DFT results

According to r²SCAN, K$_3$PdHg$_2$(100) surface (space group Pnma) has a γ$_{surf}$ of 0.25 J m⁻².
According to r²SCAN, the (001) surface of Mg2MnPd5 (space group Pbam) has a γ$_{surf}$ of 1.44 J m⁻².
According to r²SCAN, TmZr$_5$(11-20) surface (space group P-62m) has a γ$_{surf}$ of 1.75 J m⁻².
At the r²SCAN+rVV10 level, wurtzite MgS shows a magnetic moment of 0.00 μB per atom.
According to r²SCAN, AsS2 (space group C2) has a magnetic moment of 0.00 μB per atom.
At the r²SCAN with the RPA's correction level, TiPd$_2$Zn (space group I4/mmm) shows an average E$_f$ of a set of vacancies after RPA correction of 1.40 eV.
According to r²SCAN, Mn$_5$Rh$_6$Al (space group Cmmm) has a mean atomic volume of 13.9 A^3/atom.
According to an optimally tuned hybrid with spin-orbit coupling, Cd$_7$Zn$_8$SnSe$_8$S$_8$ (space group P1) has a calculated electronic band gap of 1.65 eV.
At the HSE06+D3 level, Ga$_{36}$Se$_{35}$S (space group P3m1) shows a calculated band gap with SOC of 1.75 eV, a ρ of 5.19 g/cm3 and an E$_{compound}$ − E$_{competing}$ phases of 0 meV per atom.
At the HSEsol level, Mg$_8$Cd$_8$OSe$_8$S$_7$ (space group Cm) shows a mean atomic volume of 24.2 A^3/atom.
At the r²SCAN level, Cu2HgSiS4 (space group Pmn21) shows an ion-clamped dielectric constant (r²SCAN) of 8.06.
At the r²SCAN level, Zr$_5$Co$_4$Ni(001) surface (space group P4/mmm) (remark: on the Zr side of (001), with the saddle 0.66 eV below the gas) shows a ΔE‡_diss from H$_2$O(g) (r²SCAN) of 0.00 eV.